First-principles data

- a-InGaZnO4 (low density, 5.24 g/cc), O atom (bonded to 2 Ga and 1 Zn at 1.87 to 1.97 Å), quenched sample no. 1, free of defects: HSE06 on r2SCAN geometries (remark: such values missed their lab check; a learned potential made the glass) ¹⁷O NMR quadrupolar coupling parameter C_Q 4.08 MHz